Simulation summary

Q: What does r2SCAN meta-GGA give for Ca₂Zn₂In (Immm)?
A: The electron occupation of the 3d subshell per zinc atom is 10, the band center ε_3d − E_F of occupied Zn states is -7.48 eV, the electron occupation of the 5s subshell per indium atom is 1.6, the band center ε_5s − E_F of occupied In states is -5.73 eV, the electron occupation of the 5p subshell per indium atom is 3.7 and the band center ε_5p − E_F of occupied In states is -2.01 eV.

Q: What does r2SCAN meta-GGA give for U₂OsAl₃ (P6₃/mmc)?
A: The electron occupation of the 6d subshell per uranium atom is 2.9, the band center ε_6d − E_F of occupied U states is -2.70 eV, the electron occupation of the 5f subshell per uranium atom is 2.9, the band center ε_5f − E_F of occupied U states is -0.87 eV, the electron occupation of the 5d subshell per osmium atom is 7.0 and the band center ε_5d − E_F of occupied Os states is -2.64 eV.